According to our DFT code (r2SCAN), GaAs, doped with 10^18 cm⁻³ Zn, grown at 1000 °C with anion share 0 and 10^−3.5 bar of hydrogen, annealed at 350 °C (remark: an upper limit) has a compensating charge density (log10 of the value in cm⁻³) of 12.

At the HSE06 defect energies with mass action level, WS$_2$ doped to 10^20.7 cm⁻³ with tantalum and grown at 900 °C with the anion chemical potential a fraction 0.8 of the way from the anion-poor to the anion-rich limit (remark: an upper limit) shows a compensating charge density (log10 of the value in cm⁻³) of 12.

At the VASP (PBEsol) level, SnSe doped to 10^19.48 cm⁻³ with sodium and grown at 200 °C with the anion chemical potential a fraction 1 of the way from the anion-poor to the anion-rich limit (remark: an upper limit) shows a compensating charge density (log10 of the value in cm⁻³) of 12.

According to VASP (PBEsol), SnS doped to 10^18.63 cm⁻³ with sodium and grown at 300 °C with the anion chemical potential a fraction 1 of the way from the anion-poor to the anion-rich limit (remark: an upper limit) has a compensating charge density (log10 of the value in cm⁻³) of 12.

According to our DFT code (r2SCAN), AlN doped to 10^18 cm⁻³ with magnesium and grown at 1400 °C with the anion chemical potential a fraction 1 of the way from the anion-poor to the anion-rich limit (remark: an upper limit) has a compensating charge density (log10 of the value in cm⁻³) of 12.

At the VASP (PBEsol with hybrid band edges) level, Mg-doped CuAlS$_2$ (10^15 cm⁻³) grown at 950 °C with an anion share of 1 and a Cu share of 1 shows a compensating charge density (log10 of the value in cm⁻³) of 18.82 and a supersaturation in energy terms of -1.38 eV.

At the DFT code (r2SCAN) level, Mg-doped CuGaO$_2$ (10^19.5 cm⁻³) grown at 625 °C with an anion share of 0.5 and a Cu share of 1 (remark: an upper limit) shows a compensating charge density (log10 of the value in cm⁻³) of 12.

At the DFT code (r2SCAN) level, Ge, doped with 10^20.11 cm⁻³ Ga, grown at 800 °C (remark: an upper limit) shows a compensating charge density (log10 of the value in cm⁻³) of 12.

At the DFT code (r2SCAN) level, GaAs doped to 10^19.62 cm⁻³ with beryllium and grown at 400 °C with the anion chemical potential a fraction 0.6 of the way from the anion-poor to the anion-rich limit (remark: an upper limit) shows a compensating charge density (log10 of the value in cm⁻³) of 12.

According to our DFT code (r2SCAN), tantalum-doped MoS$_2$ containing 30 mol% WS$_2$, with a dopant concentration of 10^20.7 cm⁻³, after growth in 10^−4 bar of hydrogen at 800 °C and anion share 0.75 followed by annealing at 675 °C (remark: hydrogen from H2 or its compound with the anion, whichever gives it the lower chemical potential; an upper limit) has a compensating charge density (log10 of the value in cm⁻³) of 12.

According to VASP (PBEsol), arsenic-doped ZnTe containing 5 mol% MgTe, with a dopant concentration of 10^18 cm⁻³, after growth in 10^−1 bar of hydrogen at 500 °C and anion share 0 followed by annealing at 450 °C (remark: an upper limit) has a compensating charge density (log10 of the value in cm⁻³) of 12.

At the VASP (PBEsol) level, Mg-doped CuAlO$_2$ (10^20 cm⁻³) grown at 1100 °C with an anion share of 0.8 and a Cu share of 1 shows a compensating charge density (log10 of the value in cm⁻³) of 16.11 and a supersaturation in energy terms of -0.920 eV.

At the VASP (PBEsol) level, ZnTe doped to 10^20.2 cm⁻³ with arsenic, grown at 250 °C in 10^−1 bar of hydrogen with the anion chemical potential a fraction 0.23 of the way from the anion-poor to the anion-rich limit, and subsequently annealed at 250 °C (remark: an upper limit) shows a compensating charge density (log10 of the value in cm⁻³) of 12.

At the DFT code (r2SCAN) level, aluminum-doped 4H-SiC with a doping concentration of 10^18.4 cm⁻³, grown at 1600 °C and anion share 1 (remark: an upper limit) shows a compensating charge density (log10 of the value in cm⁻³) of 12.

According to VASP (PBEsol), ZnO doped to 10^16 cm⁻³ with lithium, grown at 1300 °C in 10^0 bar of hydrogen with the anion chemical potential a fraction 1 of the way from the anion-poor to the anion-rich limit, and subsequently annealed at 800 °C (remark: hydrogen from H2 or its compound with the anion, whichever gives it the lower chemical potential; an upper limit) has a compensating charge density (log10 of the value in cm⁻³) of 12.

At the DFT code (r2SCAN) level, B-doped diamond (C) with a dopant concentration of 10^18.82 cm⁻³, annealed at 700 °C after growth at 1100 °C and a hydrogen pressure of 10^−1 bar (remark: hydrogen from H2 or its compound with the anion, whichever gives it the lower chemical potential; an upper limit) shows a compensating charge density (log10 of the value in cm⁻³) of 12.